O vacancy in the near-interface region of SiO2 on polar-face 4H-SiC, amorphous SiO2 on 4H-SiC(000-1) (C face), interface no. 2, 1.7 Å from the interface into the SiO2, site with 2 Si nearest neighbours / r2SCAN (remark: one site in one model; shallow levels aren't counted) / stable charge with the Fermi level at the VBM of 4H-SiC: 2 e / stable charge with the Fermi level at the CBM of 4H-SiC: -1 e